First-principles data

Within r2SCAN meta-GGA, hydrogen interstitial (H_i) in a-In-Ga-Sn-O with In:Ga:Sn = 4:1:1 (OH species in charge state -1, O–Sn bond length 2.15 Å, O–In bond length 2.21 Å, nonbonded H···O 1.87 Å to the next O) (remark: a learned potential made the glass; this method's wavenumbers just missed their lab check) is found to have an ω(O-H), harmonic stretch of 3503 cm-1, an oxygen–hydrogen bond length of 0.976 Å and a Bader charge on H of 0.60 e.

a-In-W-O (In:W = 14:1) containing an H_i defect (-1 charge state, OH with O bonded to In×2 (2.08/2.12 Å), d(H···O) = 1.66 Å to the next O) was studied in r2SCAN meta-GGA (remark: a learned potential made the glass; this method's wavenumbers just missed their lab check), where its ω(O-H), harmonic stretch equals 3295 cm-1, its oxygen–hydrogen bond length equals 0.982 Å and its Bader charge on H equals 0.58 e.

Within r2SCAN meta-GGA, a-In-W-O (In:W = 5:1) containing an H_i defect (-1 charge state, OH with O bonded to In×2 (2.10/2.23 Å), d(H···O) = 1.65 Å to the next O) (remark: a learned potential made the glass; this method's wavenumbers just missed their lab check) is found to have an ω(O-H), harmonic stretch of 3265 cm-1, an oxygen–hydrogen bond length of 0.986 Å and a Bader charge on H of 0.61 e.

interstitial H in amorphous In-Nb oxide (In:Nb = 5:1) (charge +1, as a hydroxyl whose O is bonded to Nb at 2.18 Å, In at 2.22 Å, In at 2.51 Å, with the next O 2.23 Å from H) was studied in r2SCAN meta-GGA (remark: a learned potential made the glass; this method's wavenumbers just missed their lab check), where its ω(O-H), harmonic stretch equals 3645 cm-1, its oxygen–hydrogen bond length equals 0.972 Å and its Bader charge on H equals 0.60 e.

a-In-Ti-O (In:Ti = 5:1) containing an H_i defect (+1 charge, hydroxyl H on an O linked to In at 2.14, 2.20, 2.29 Å, next O at 1.53 Å from H) was studied in r2SCAN meta-GGA (remark: a learned potential made the glass; this method's wavenumbers just missed their lab check), where its ω(O-H), harmonic stretch equals 2856 cm-1, its oxygen–hydrogen bond length equals 1.006 Å and its Bader charge on H equals 0.64 e.